| crystal | case | functional | remark | result |
|---|---|---|---|---|
| NiSi(111) slab with one Pt atom substituted at the Ni site 0.3 Å below its Ni/Si-terminated surface | unit cell with b < a < c | rev-vdW-DF2 | this method missed its lab check on pure metals | substitution energy ΔE_sub (Pt source: solid Pt, Ni sink: bulk ferromagnetic Ni) -0.64 eV; segregation energy relative to the equivalent site 4.0 Å below the surface (negative if this site is favored) -0.48 eV |
| single Ga-for-Co substitution 4.1 Å under the mixed Al–Co termination of CoAl(110) | - | RPBE on rescaled rev-vdW-DF2 geometries | the same calculation in rev-vdW-DF2 missed its lab check on pure metals | substitution energy of Ga for Co (Ga referenced to gas-phase GaH₃ minus 3/2 H₂, Co to ferromagnetic bulk Co) 0.85 eV |